Calculations on Li4Fe4As3Bi [P4mm] (AFM, alternating (100) planes) with AM05 yield a V/N of 15.1 Å³/atom. With DFT (PBEsol), we obtain for RbKPtI6 [F-43m] (+1.5% [111] uniaxial strain) a V/N of 38.3 Å³/atom. With MEAM (force field), we obtain for MnFeNi2 [I-4m2] (under biaxial strain of +1.2% in the (001) plane) (remark: not the ground state) a V/N of 11.7 Å³/atom. Calculations on Ge2Si3 [C2/m] (-1% biaxial strain in the (001) plane) with DFT (PBEsol) yield a V/N of 20.9 Å³/atom.